First-principles data

low-density non-crystalline InGaZnO₄ (mass density 4.75 g/cm³), 24 In atoms, quenched structure 4, no defects by HSE06 on r2SCAN geometries (remark: such values missed their lab check, which had only other elements; a learned potential made the glass) => mean absolute C_Q(¹¹⁵In) (all sites) 245 MHz, mean absolute ¹¹⁵In C_Q of the 4 InO4 sites 274 MHz, mean absolute ¹¹⁵In C_Q of the 19 InO5 sites 243 MHz